Computed values

| Formula | Symmetry | System | Theory | Result |
|---|---|---|---|---|
| InGaZnO4 | P2/m, No. 10 | Zn-on-Ga antisite complexed with a Mg substitutional on Zn (Zn_Ga–Mg_Zn), Ga and Zn ordered in rows, charge 0, spin 1/2, about C1 symmetry, nucleus: In with 6 O at 2.16 to 2.21 Å, 4.61 Å from the atom with the most spin | PBEsol on HSE06 geometries | quadrupolar coupling constant C_Q of ¹¹⁵In 141 MHz; local spin population from Voronoi analysis 0.000 electrons |
| bixbyite In2O3 | Ia-3 | Cr on In's site, charge +1, spin 1, on the In site with 6 O at a mean 2.19 Å, about C2 symmetry, nucleus: In with 6 O at 2.12 to 2.32 Å, 3.82 Å from the atom with the most spin, mean of 2 alike | HSE06 | quadrupolar coupling constant C_Q of ¹¹⁵In 210 MHz; asymmetry parameter η 0.53; local spin population from Voronoi analysis 0.002 electrons; s contribution to the site's PAW-sphere spin magnetisation 0.001 electrons; p-orbital spin population in the atom's PAW sphere 0.001 electrons |